Calculated properties

Calculations on AgBiMo$_{2}$O$_{8}$ [I$\bar{4}$] with r²SCAN shifted to the HSE06 gap yield a refractive index at long wavelengths of 2.34, an electronic permittivity of 5.46, a refractive index at 589 nm of 2.44, a birefringence at long wavelengths of 0.100, a birefringence at 589 nm of 0.126 and a Abbe number of 17.
Calculations on TiWAs$_{4}$ [Cm] with DFT (r2SCAN) yield a states at the Fermi level of 0.055 per eV per atom.
Calculations on TiCoRhAl [F-43m] with DFT (r2SCAN) yield a permittivity at 633 nm (ε1) of 16 and a permittivity at 633 nm (ε2) of 16.
Calculations on CuAuSe$_{2}$ [C2/m] with r²SCAN+rVV10 yield a unscreened plasma energy of free electrons of 2.93 eV, a least unscreened plasma energy over polarisations of 1.51 eV, a lowest plasmon of 13.91 eV, an interband onset of 0.65 eV, a sunlight absorbed by an opaque piece of 50 % and a daylight through a 10 nm film of 35 %.
Calculations on CeUBr2Cl4 [No. 6] with hybrid DFT (HSE06) yield a sizes of the largest moments within atomic spheres (U) of 2.77 μB and a sizes of the largest moments within atomic spheres (Ce) of 0.99 μB.
With DFT (r2SCAN), we obtain for Gd$_{4}$Zn$_{5}$Ge$_{6}$ [Cmc2$_{1}$] a spin polarisation at Fermi level of 2 %.
With r²SCAN+rVV10 shifted to the HSE06 gap, we obtain for C$_{16}$H$_{15}$BrN$_{2}$O$_{2}$ [Cc] a refractive index at 589 nm (at 41° from a) of 1.63, a refractive index at 589 nm (along b) of 2.14 and a refractive index at 589 nm (at 33° from c) of 3.15.
Calculations on LaP3O9 [Cc] with r²SCAN shifted to the HSE06 gap yield an onset of direct absorption at 1 per μm of 7.61 eV, a calculated onset above band gap of 0.13 eV, an onset of direct absorption at 10 per μm of 7.79 eV, a direct absorption at 589 nm of 0.00 per μm and an efficiency of an ideal solar cell 0.5 μm thick by direct absorption of 0.0 %.